| crystal | functional | remark | height of the Bi atom above the sheet's outer atomic plane (charge +1) [Å] | Bader charge of the Bi atom (charge +1) [e] | net spin moment (charge -1) [μB] | distance from the Bi atom to its nearest neighbour, Se (charge -1) [Å] | height of the Bi atom above the sheet's outer atomic plane (charge -1) [Å] | Bader charge of the Bi atom (charge -1) [e] |
|---|---|---|---|---|---|---|---|---|
| an adatom of Bi on free-standing monolayer 1T-SnSe2 | HSE06 | such sites, shapes and spins missed their lab check | 0.77 | 0.87 | 0.0 | 2.64 | 1.63 | 0.82 |